DFT results

SrCaSc4O8 in F-43m was studied in HSE06 hybrid DFT, where its calculated minimum direct band gap equals 5.783 eV.